Computed values

| crystal | space group | system | functional | remark | result |
|---|---|---|---|---|---|
| WC | P-6m2 | free-standing 1.17 nm thick (11-20) film, 8 monolayers | PBEsol on rescaled r2SCAN geometries | this method missed its lab check on elements' work functions | work function 4.74 eV |
| aqueous conversion of [CoCl(H2O)5]⁺ (octahedral, quartet) to [CoCl(H2O)4]⁺ (trigonal bipyramidal, quartet) | - | water gained or lost referenced to the liquid | LC-ωPBE-D3(BJ)/SMD//B3LYP-D4 with no outer waters | not checked against measurements | standard Gibbs energy change at 25 °C 7.3 kJ/mol |
| *ScCl2 + *H → *ScCl + *HCl on the mixed Al/Sc-terminated Al3Sc(111) surface | - | - | rev-vdW-DF2 | this method missed its lab check; only an estimate, as no saddle converged | activation barrier from the separately adsorbed reactants 2.83 eV |
| monoclinic HfO2(010) between W(110) electrodes | - | O atom (bonded to 2 Hf at 2.08 to 2.18 Å and 2 W at 2.18 to 2.22 Å; 1.7 Å into the monoclinic HfO2(010) from the electrode's outer plane) in a stack | r2SCAN ΔSCF | atoms' shifts narrowly missed their lab check; one small model of the interface; the shift's zero is unsure by a few tenths of an eV | core-level O 1s binding-energy shift (relative to the mean line 3 to 5.5 Å from the metal in the monoclinic HfO2(010)) 0.33 eV |
| amorphous In-Zn-O with In:Zn = 1:1 | - | Zn atom (bonded to 4 O; 3.67 Å from the defect) at an O vacancy (charge 0; the missing O was bonded to 1 In and 3 Zn; nearest metals In at 1.5 Å, Zn at 1.7 Å, Zn at 2.4 Å, Zn at 2.4 Å and In at 3.4 Å) | HSE06 on r2SCAN geometries | such values missed their lab check; a learned potential made the glass | quadrupole coupling C_Q of ⁶⁷Zn -15.5 MHz |
| borophosphosilicate glass with three B and two P to 14 Si (modelled as Si28B6P4O75) | - | reaction Si-O + NH3 → Si-NH2 + H-O of one molecule with one Si-O bond, at one 1.66 Å bond picked for a low transition state, with the attacked Si bonded to 4 O, and the leaving O to 1 P and 1 Si at an angle of 123° to the bond | PBE0-D3(BJ) on r2SCAN+rVV10 geometries | the glass is a bond-switching model | calculated gap of the cell at Γ (before the molecule comes) 7.81 eV; calculated gap of the cell at Γ (with the molecule beside it, before it reacts) 7.75 eV; calculated gap of the cell at Γ (at the transition state) 7.50 eV; calculated gap of the cell at Γ (in the product) 6.96 eV |
| amorphous Ga-Zn-O with Ga:Zn = 1:1 | - | O atom (bonded to 3 Ga; 2.93 Å from the defect) at an O vacancy (charge +2; the missing O was bonded to 1 Ga and 3 Zn; nearest metals Ga at 2.1 Å, Zn at 2.2 Å, Zn at 2.2 Å, Zn at 2.2 Å and Ga at 3.0 Å) | DFT (r2SCAN) | such values missed their lab check; a learned potential made the glass; includes a lasting rearrangement of the glass | quadrupole coupling C_Q of ¹⁷O 5.07 MHz; field-gradient asymmetry η 0.50 |
| clean (100) surface of tungsten | - | one impact of a neutral 25 eV He atom, normal incidence, impact parameters 1.87 and 1.94 Å to two top-layer W atoms, slab at 0 K, depth measured from the topmost host atom, positive inward | r2SCAN molecular dynamics | one trajectory, not a mean | distance from the projectile to its nearest atom (at 11.9 fs) 1.02 Å; distance from the projectile to its nearest atom (at 13.7 fs) 1.36 Å; distance from the projectile to its nearest atom (at 18.3 fs) 1.46 Å; distance from the projectile to its nearest atom (at 20.4 fs) 1.92 Å; distance from the projectile to its nearest atom (at 22.4 fs) 2.47 Å; distance from the projectile to its nearest atom (at 26.3 fs) 3.67 Å |
| baddeleyite-type HfO2 | - | Hf-site Cu, energetically preferred configuration in each charge state | DFT (r2SCAN) | not checked against measurements | lowest principal value of the elastic dipole (positive if it expands the crystal) (charge -3, Fermi level at the valence band top) 6.5 eV; middle principal value of the elastic dipole (positive if it expands the crystal) (charge -3, Fermi level at the valence band top) 7.2 eV; highest principal value of the elastic dipole (positive if it expands the crystal) (charge -3, Fermi level at the valence band top) 19.3 eV |
| Al2Lu | Fd-3m | 0.2 at.% excess Lu | r2SCAN + dilute-defect thermodynamics | this method missed its lab check on diffusion in compounds; a lower path may exist | effective activation energy at 300 °C of diffusion by the Lu interstitial, formation plus migration 5.29 eV |
| amorphous In-Zn oxide (In:Zn = 2:1) | - | O atom (bonded to 4 In; 2.99 Å from the defect) at an O vacancy holding two H (charge 0; as two H on metals; the missing O was bonded to 2 In and 2 Zn; nearest metals In at 2.1 Å, Zn at 2.2 Å, Zn at 2.3 Å, In at 2.3 Å and Zn at 3.3 Å) | LAK on r2SCAN geometries | such values missed their lab check; a learned potential made the glass | quadrupole coupling C_Q of ¹⁷O 2.19 MHz |
| amorphous In-Ga-Zn oxide (In:Ga:Zn = 1:2:1) | - | Ga atom (neighbours O at 1.83, 1.86 and 1.86 Å; nearest metal In at 2.98 Å; 1.68 Å from the defect) at an O vacancy (charge +1; the missing O was bonded to 1 In and 2 Ga; nearest metals Ga at 1.7 Å, In at 1.8 Å, Ga at 2.8 Å, Zn at 3.3 Å and Ga at 3.4 Å) | DFT (r2SCAN) | a learned potential made the glass; this form is never the stable one in HSE06 | net s spin on the atom (in its PAW sphere) 0.061 electrons; net p spin on the atom (in its PAW sphere) 0.081 electrons; net d spin on the atom (in its PAW sphere) 0.011 electrons |
| bare Ru(0001) | - | reaction Ru(EtCp)2 → C14H17Ru* + H* (by C-H scission; Ru(EtCp)2 = bis(ethylcyclopentadienyl)ruthenium) at a full inhibitor layer of aniline (bound by aniline → C6H6N* + ½ H2; 1.9 per nm²), 1.57 nm² cell, gas at 10 Pa | transition-state theory on rev-vdW-DF2//r2SCAN+rVV10 | not checked against measurements; assumes that the H is carried off; with estimated vibrations | log10 of the net rate per site in s⁻¹, ignoring competing reactions (150 °C) 4.2; log10 of the net rate per site in s⁻¹, ignoring competing reactions (250 °C) 4.1; log10 of the net rate per site in s⁻¹, ignoring competing reactions (350 °C) 3.9 |
| SrHg2 | Imma | r2SCAN-relaxed structure, a < b < c | hybrid DFT (HSE06) | - | mean Fermi velocity 7.56 ×10⁵ m/s |
| free pair of neutral calcium and strontium atoms | - | lowest electronic state identified | scalar-relativistic r2SCAN | - | energy of the next electron configuration found above the lowest (0.25 Å apart) 0.03 eV; energy of the next electron configuration found above the lowest (0.3 Å apart) 0.10 eV; energy of the next electron configuration found above the lowest (0.35 Å apart) 0.14 eV; energy of the next electron configuration found above the lowest (0.6 Å apart) 0.17 eV; energy of the next electron configuration found above the lowest (0.7 Å apart) 0.28 eV; energy of the next electron configuration found above the lowest (0.8 Å apart) 0.74 eV |
| hexagonal La2O3 | - | oxygen divacancy, charge -3, spin 3/2, on the O site with 4 La at a mean 2.39 Å and the O site with 4 La at a mean 2.39 Å, about C2h symmetry, nucleus: O with 4 La at 2.33 to 2.44 Å, 4.6 Å from the atom with the most spin, mean of 4 alike | DD-PBE0 on HSE06 geometries | the ground state is unsure; the sign means little, as η is near 1 | quadrupole coupling eQVzz/h of ¹⁷O 0.70 MHz |
| the reaction Al(N(CH3)2)(Cp)* → Al(N(CH3)2)* + (Cp)* on Al-terminated θ-CuAl2(001) | - | - | rev-vdW-DF2 | this method puts whole depositions too far uphill | reaction energy (each species adsorbed separately) 0.19 eV |
| CO2 adsorbed on Al/Ni-terminated NiAl(110) | - | - | optB88-vdW//rev-vdW-DF2 | the same calculation in rev-vdW-DF2 missed its lab check on binding energies | harmonic free energy of adsorption at 10 Pa (200 °C) 0.43 eV; harmonic free energy of adsorption at 10 Pa (300 °C) 0.67 eV; harmonic free energy of adsorption at 10 Pa (400 °C) 0.92 eV |
| gaseous TaCl2(OEt)⁻ | - | doublet, anion of: dichloro(ethoxo)tantalum | PBE0-D3(BJ)//ωB97X-D3(BJ) | - | electronic energy of the quartet relative to the doublet 0.08 eV |
| gas-phase reaction TiCp2Cl2 + H2 → TiCp2HCl + HCl | - | - | ωB97M(2)//PBE0-D3(BJ) | not checked against measurements | reaction enthalpy at 298 K 110.9 kJ/mol |
| non-crystalline In–Ga–Zn oxide with [In]:[Ga]:[Zn] = 2:2:1 | - | O atom (bonded to 2 In, 1 Ga and 1 Zn; 3.26 Å from the defect) at interstitial H (charge -1; as a hydroxyl; nearest metals Zn at 2.5 Å, Ga at 2.5 Å, In at 2.8 Å, Zn at 2.8 Å and In at 3.0 Å) | DFT (r2SCAN) | such values missed their lab check; a learned potential made the glass; metals trap two of the electrons, and in HSE06 such forms are almost never as stable as charge +1 | quadrupole coupling C_Q of ¹⁷O 3.30 MHz; field-gradient asymmetry η 0.84 |
| Si(100)-(2×1), with one H on each dimer atom | - | band of the Si-H stretch of SiH bonded to three Si (one mode per cell) at the reacting site before the step Si-H* + HfCl4 → Si-HfCl3* + HCl, 1.2 nm² cell | r2SCAN+rVV10 | - | mean length of the stretching bonds 1.493 Å; Cartesian force constant between the bond's two atoms (along the bond) 16.1 eV/Å² |
| short-circuited WN(0001)/Pca2_1-Hf0.5Zr0.5O2(111)/WN(0001) heterostructure with each electrode terminated by its W plane | - | idealized single-domain stack with sharp interfaces, ordered alloy film of 6 cation planes, its in-plane lattice imposed on WN (NiAs prototype), polarization taken as the change from cubic fluorite | TASK on r2SCAN+rVV10 geometries | the same calculation in HSE06 missed its lab check | electron barrier (interface that the polarization points away from) 1.69 eV; electron barrier (interface that the polarization points toward) 2.36 eV; hole barrier (interface that the polarization points away from) 3.61 eV; hole barrier (interface that the polarization points toward) 2.94 eV |
| amorphous In-Ga-Zn oxide (In:Ga:Zn = 2:3:1) | - | In atom (bonded to 6 O; 3.03 Å from the defect) at interstitial H (charge -1; as H on metal; nearest metals In at 1.8 Å, In at 2.1 Å, Ga at 2.9 Å, In at 3.0 Å and Ga at 3.4 Å) | LAK on r2SCAN geometries | such values missed their lab check, which had only other elements; a learned potential made the glass; usually not the lowest form at this charge | quadrupole coupling C_Q of ¹¹⁵In -148 MHz |
| wurtzite GaN | P63mc | interstitial H, charge +1, C3v symmetry, local vibrational mode: the 2nd highest of 2, mostly of atoms other than the defect's H, 2-fold degenerate, in a phonon gap | RPBE at r2SCAN's lattice | its lab check passed, but had no case like this | harmonic wavenumber 500 cm-1 |
| Al(CH3)2ClF adsorbed on the Al/Ir-terminated IrAl(110) surface | - | - | RPBE//rev-vdW-DF2 | the same calculation in rev-vdW-DF2 missed its lab check; some starts fell apart, so it may be short-lived | formation energy (against Al(s), CH4(g), HCl(g), HF(g) and H2(g)) -1.17 eV |
| amorphous InGaZnO4 surface bearing 6.9 OH groups per nm² | - | reaction [C4H9S]* + Hf(NMe2)4 → NMe2* + [C4H9S]Hf(NMe2)3 (Hf(NMe2)4 = tetrakis(dimethylamido)hafnium) at a full inhibitor layer of butanethiol (bound by BuSH + OH* → C4H9S* + H2O; 5.2 per nm²), A = 1.16 nm², P = 10 Pa | transition-state theory on optB88-vdW//r2SCAN+rVV10 | not checked against measurements; a higher saddle may lie on the way; from a constrained structure, not a true saddle; one patch of a glass that a learned potential made; the separated products may be too high; the slab has a lower form; with estimated vibrations | log10 of the net rate per site in s⁻¹, ignoring competing reactions (150 °C) -22.0; log10 of the net rate per site in s⁻¹, ignoring competing reactions (250 °C) -18.9; log10 of the net rate per site in s⁻¹, ignoring competing reactions (350 °C) -16.8 |
| reaction Mo(N(CH3)2)4* → Mo(CH3NCH2)(N(CH3)2)3* + H* on Mo(111) | - | - | r2SCAN+rVV10//rev-vdW-DF2 | the same calculation in rev-vdW-DF2 missed its lab check | activation barrier from the adsorbed reactant 0.33 eV; energy of the transition state relative to the gas-phase reactant -3.67 eV |
| gas-phase dissociative electron attachment e⁻ + AlPhCl → AlPh⁻ + Cl | - | - | r2SCAN-D4//ωB97X-D3(BJ) | not checked against measurements | thermochemical threshold energy at 0 K 3.39 eV |
| non-crystalline In–Ga–Zn oxide with [In]:[Ga]:[Zn] = 1:1:2 | - | 13 O atoms (those within 4 Å of the defect) at interstitial H (charge -1; as H on metal; nearest metals Zn at 1.7 Å, Zn at 1.7 Å, Ga at 2.5 Å, Zn at 3.0 Å and Ga at 3.2 Å) | DFT (r2SCAN) | not checked against measurements; a learned potential made the glass; usually not the lowest form at this charge; without the cell's charged background, about 0.2 eV higher per unit of positive charge | mean initial-state O 1s binding-energy shift (relative to the same atoms without the defect) -0.19 eV |
| hydrogenated amorphous silicon carbonitride (SiCN:H) with 21% H (modelled as Si46N32C26H28) | - | one triplet O2 molecule | transition-state theory on rev-vdW-DF2 on r2SCAN+rVV10 geometries | not checked against measurements; the glass is a bond-switching model; the search can miss sites where the gas takes an electron or reacts; for the intact gas, which may also react with the glass; may be too low, as a cell with no path isn't counted; uncertain by an order of magnitude or more; a real film may be far more permeable; in some cells another electronic state may be lower | log10 of the permeability in mol/(m s Pa) (dilute gas, 25 °C, median over 3 cells) -35.8; log10 of the permeability in mol/(m s Pa) (dilute gas, 200 °C, median over 3 cells) -28.3; log10 of the permeability in mol/(m s Pa) (dilute gas, 400 °C, median over 3 cells) -24.4 |
| methylated amorphous SiO2 as a model for SiOCH, with 2.8 Si–CH3 nm⁻² and 1.4 OH nm⁻² | - | reaction O-H* + PH3 → O-PH2* + H2, supercell area of 1.45 nm² | rev-vdW-DF2//r2SCAN+rVV10 | r2SCAN+rVV10 missed its lab check on barriers; one patch of a glass that a learned potential made; the slab may have a lower form | activation barrier (from the adsorbed state) 2.92 eV; transition-state energy (relative to the separated reactants) 2.51 eV |